{"compound": "WF6 adsorbed on fluorinated α-Al2O3(0001), with 15.3 bridging F per nm²", "system": "coverage 0.73 per nm², intact", "method": "r²SCAN+rVV10", "shortest intermolecular-type (nonbonded) F···F distance, adsorbed species to surface [Å]": 2.87, "largest change in W–F bond distance upon adsorption [Å]": 0.001}